Simulation summary

Task: estimate the r²SCAN result for ZrNb5C5 [C2/m].
Answer: net magnetization 0.00 μB/atom

Task: estimate the r²SCAN result for Ti6Al4C7 [P-6m2].
Answer: net magnetization 0.00 μB/atom

Q: What does r²SCAN give for AlBPN [R3m]?
A: The net magnetization is 0.00 μB/atom.

Q: What does r²SCAN give for Ni2Si [P-62m]?
A: The net magnetization is 0.00 μB/atom.

Q: What does r²SCAN give for Sr2AgInP2H2 [Pmna]?
A: The net magnetization is 0.00 μB/atom.

Task: estimate the HSE06 result for Sr3Bi4O9 [Cc].
Answer: net magnetization 0.00 μB/atom

Q: What does revTPSS give for Zr2VCo2 [Immm]?
A: The net magnetization is 0.00 μB/atom.

Q: What does r²SCAN+rVV10 give for Bi2CuI7 [P1]?
A: The net magnetization is 0.00 μB/atom.